At the PET-MAD-S 1.6 (machine-learned potential) level, Cs₂RbKCd₄Sb₄ (C2/m) shows a transverse speed of sound in a polycrystal of 1.856 km/s and an elastic Debye temperature of 181.1 K.
At the BEEF-vdW level, the (001) surface of CrRu$_2$ (C2/m, No. 12) (d$_{slab}$ = 6.0 Å) shows a work function of 5.03 eV.
At the OFR2 level, Mn$_7$P$_4$ (P-6m2, No. 187) (remark: doubtful: it includes the strain energy of another functional's geometry) shows a formation energy of -0.51 eV per atom.
At the HSEsol level, the (001) surface of MoTa$_5$W$_6$ (Immm, No. 71) (d$_{slab}$ = 20.3 Å) shows a density of states within about 0.2 eV of the Fermi level of 0.543 states/eV per atom.
According to DFT-r2SCAN, the (001) surface of O$_6$Ta$_2$Ti (P4$_2$/mnm, No. 136) (d$_{slab}$ = 13.3 Å) has a surface energy of 1.61 J/m².
According to r2SCAN+rVV10, a Fe-on-Ni substitution in rhombohedral LaNiO$_3$ (1-in-8 replacement) (remark: doubtful: the cells may be in different spin or electronic states, so their differences needn't come from the stated change) has a density of states within about 0.4 eV of the Fermi level of 0.118 states/eV per atom.
At the DFT-PBEsol level, Ge$_2$NY$_4$ (I4/mmm, No. 139) shows a formation energy of -1.08 eV per atom.
At the r2SCAN+SOC level, V8W (I4/mmm) shows a density of states within about 0.2 eV of the Fermi level of 1.481 states/eV per atom.
At the DFT-HSE06 level, Mo$_3$Rh (Pm-3n, No. 223) shows a density of states within about 0.4 eV of the Fermi level of 0.855 states/eV per atom.
According to DFT-r2SCAN, the (110) surface of Cu$_2$GaMn (Fm-3m, No. 225) (d$_{slab}$ = 8.3 Å) (remark: doubtful) has a spin polarisation near the Fermi level of -19.84 %.
According to DFT-HSE06, the (11-20) surface of CdSe$_2$Te$_2$Zn$_3$ (P3m1, No. 156) (d$_{slab}$ = 6.3 Å) has an ionization energy of 6.12 eV.
According to DFT-r2SCAN, GePdTi (P-6m2, No. 187) has a density of states within about 0.2 eV of the Fermi level of 0.449 states/eV per atom and a mean Fermi velocity of 4.075 10⁵ m/s.
According to DFT-HSE06, a Hf-on-Sb substitution in In$_3$S$_6$Sb (P2$_1$/m, No. 11) (1-in-4 replacement) has a theoretical widest gap near the Fermi level of 1.377 eV and a theoretical gap between filled and empty levels of 0.000 eV.
According to PBEsol+DMFT, Mn$_8$Si (I4/mmm, No. 139) has a largest lasting moment of a d shell in the paramagnet of 0.545 μB and a largest instantaneous moment of a d shell of 2.093 μB.
According to MACE-MPA-0+D3(BJ) (machine-learned potential), a 2D sheet of I$_6$Mg$_2$V (C2/m, No. 12) (layer count 2) has a cleavage energy of 0.20 J/m².
At the DFT-HSE06 level, neutral Se on the S site in FeSSe (P2$_1$/c, No. 14) (24-atom simulation cell) shows a theoretical widest gap near the Fermi level of 2.174 eV and a theoretical gap between filled and empty levels of 2.174 eV.